DFT results

Within PET-OMAD-S (machine-learned potential), rhombohedral Ge5SSe3Te (space group R3m) is found to have a formation energy from the elements of -0.21 eV atom⁻¹.
chalcopyrite CuGaSe2 (space group I-42d) was studied in PBEsol, where its formation energy from the elements equals -0.46 eV atom⁻¹. As measured, it has a formation enthalpy of -316.6 kJ/mol.
Within r2SCAN, BaBePH (space group P3m1) is found to have a formation energy from the elements of -0.81 eV atom⁻¹.
Within SevenNet-l3i5 (machine-learned potential), CoRh2Au (space group I-4m2) is found to have a formation energy from the elements of 0.18 eV atom⁻¹.
Ga4Ge4Te3S (space group Pm) was studied in LDA, where its formation energy from the elements equals -0.26 eV atom⁻¹.
cubic CuNbF6 (space group Fm-3m) was studied in SCAN+rVV10, where its formation energy from the elements equals -2.80 eV atom⁻¹.
rhombohedral Na2RuI6 (space group R-3) was studied in HSE06 (remark: doubtful: it includes the strain energy of another functional's geometry), where its formation energy from the elements equals -0.74 eV atom⁻¹.
Within PBEsol, Ta3NbMo3Pt (space group Pmmm) is found to have a formation energy from the elements of -0.28 eV atom⁻¹.
hexagonal Mg6RhIn2 (space group P-62m) was studied in vdW-DF-cx, where its formation energy from the elements equals -0.22 eV atom⁻¹.
trigonal ZrPtS3Te (space group P3m1) was studied in SG4 (remark: doubtful: it includes the strain energy of another functional's geometry), where its formation energy from the elements equals -0.89 eV atom⁻¹.
Within BLYP, triclinic MgZrPbO5 (space group P-1) (remark: doubtful: it includes the strain energy of another functional's geometry) is found to have a formation energy from the elements of -2.34 eV atom⁻¹.
Ni2C (space group P-62m) was studied in MACE-MPA-0 (machine-learned potential), where its formation energy from the elements equals 0.39 eV atom⁻¹.
tetragonal ZrVGe (space group I4/mmm) was studied in r²SCAN+SOC, where its formation energy from the elements equals -0.75 eV atom⁻¹.
Ca2AgY (space group P4mm) was studied in WC, where its formation energy from the elements equals -0.13 eV atom⁻¹.
Y2HfInN (space group P4/mmm) was studied in PBEsol, where its formation energy from the elements equals -0.99 eV atom⁻¹.
Within PET-OMat-S (machine-learned potential), BeZn2Se3 (space group P3m1) is found to have a formation energy from the elements of -0.70 eV atom⁻¹.
rhombohedral Li3MoSe3F3 (space group R3) was studied in r2SCAN, where its formation energy from the elements equals -1.74 eV atom⁻¹.
Within LDA, MgHgS2 (space group P-4m2) is found to have a formation energy from the elements of -0.90 eV atom⁻¹.
Within PBEsol, RbSrIrH6 (space group F-43m) is found to have a formation energy from the elements of -0.54 eV atom⁻¹.
Within rMS-RPBEl, orthorhombic Au5ZnAl2 (space group Cmmm) (remark: doubtful: it includes the strain energy of another functional's geometry) is found to have a formation energy from the elements of -0.33 eV atom⁻¹.
Within MACE-MPA-0 (machine-learned potential), rhombohedral BaMgTl2Cl6 (space group R-3) is found to have a formation energy from the elements of -1.82 eV atom⁻¹.
Within optB88-vdW, trigonal Ti2SnS5Se (space group P3m1) is found to have a formation energy from the elements of -1.11 eV atom⁻¹.
Within PET-MAD-S 1.6 (machine-learned potential), triclinic Au4Se4Br3Cl (space group P1) is found to have a formation energy from the elements of -0.26 eV atom⁻¹.
PtRhIn2 (space group P4/mmm) was studied in RPA@r²SCAN, where its formation energy from the elements equals -0.50 eV atom⁻¹.
monoclinic Mg2Si2PSb3 (space group C2) was studied in r2SCAN, where its formation energy from the elements equals -0.20 eV atom⁻¹.
Within HSE06, monoclinic TiNb5 (space group C2/m) is found to have a formation energy from the elements of 0.02 eV atom⁻¹.
Within r2SCAN, tetragonal Na2AlGaSe4 (space group I-42m) is found to have a formation energy from the elements of -1.10 eV atom⁻¹.
Within rMS-RPBEl, orthorhombic Ag2GeSiTe4 (space group Fmm2) is found to have a formation energy from the elements of -0.02 eV atom⁻¹.
Within vdW-DF3-opt1, tetragonal GaAl2PAs2 (space group I-4m2) is found to have a formation energy from the elements of -0.51 eV atom⁻¹.
Within PBEsol, orthorhombic PtSiS (space group Pca21) is found to have a formation energy from the elements of -0.83 eV atom⁻¹.
trigonal V2TiS5Te (space group P3m1) was studied in HSE06+D3(BJ), where its formation energy from the elements equals -1.09 eV atom⁻¹.
monoclinic HgGa2S2Se2 (space group C2) was studied in PET-OMat-S (machine-learned potential), where its formation energy from the elements equals -0.52 eV atom⁻¹.